Simulation summary

Within r²SCAN+rVV10 with HSE06 band edges, Pm-3m BaMoO3(111) on R-3 In6WO12(0001) (remark: this method failed a lab check: a barrier's change between two metals on one substrate) is found to have an n-type barrier height of 0.136 eV and a p-type barrier height of 3.58 eV.
Within r²SCAN with HSE06 band edges, the interface between titanium monosilicide and CdZnTe2(001) (remark: this method failed a lab check: a barrier's change between two contacts on one III–V crystal; this method failed a lab check: a barrier's change between two nitrides or other such compounds on Si or Ge) is found to have an n-type barrier height of 0.806 eV and a p-type barrier height of 0.671 eV.
Within r²SCAN with HSE06 band edges, Sc on Si(001) is found to have an n-type barrier height of 0.184 eV and a p-type barrier height of 0.935 eV. Experimentally, Sc on Si has a Schottky barrier for electrons of 0.3 eV (lightly doped n-type, diode saturation current). Experimentally, Sc on Si (amorphous, a-Si:H) has a Schottky barrier for holes of 0.97 eV (film, hydrogenated amorphous Si, p-type, no intentional insulating layer, dark I-V).
fcc gold(100)/orthorhombic AlO2H(100) was studied in r²SCAN+rVV10 with HSE06 band edges (remark: this method failed a lab check: a barrier's change between two metals on one substrate), where its n-type barrier height equals 4.25 eV and its p-type barrier height equals 3.60 eV.
Within r²SCAN+rVV10 with HSE06 band edges, Pm-3m CuAu3(100) on P212121 BaSiO3(001) (remark: this method failed a lab check: a barrier's change between two metals on one substrate) is found to have an n-type barrier height of 3.14 eV and a p-type barrier height of 3.32 eV.
Within r²SCAN+rVV10 with HSE06 band edges, P-421c Pd4S(100) on P4/nmm SnO(001) (remark: this method failed a lab check: a barrier's change between two metals on one substrate) is found to have an n-type barrier height of 0.0593 eV and a p-type barrier height of 0.183 eV.
Within r²SCAN with HSE06 band edges, the interface between molybdenum and InGaAs2(110) (remark: this method failed a lab check: a barrier's change between two contacts on one III–V crystal; this method failed a lab check: a barrier's change between two nitrides or other such compounds on Si or Ge) is found to have an n-type barrier height of -0.216 eV and a p-type barrier height of 0.735 eV.
Within r²SCAN+rVV10 with HSE06 band edges, tetragonal molybdenum disilicide (001)/wurtz-stannite Cu2CdSiSe4(010) (remark: this method failed a lab check: a barrier's change between two metals on one substrate) is found to have an n-type barrier height of 0.339 eV and a p-type barrier height of 1.23 eV.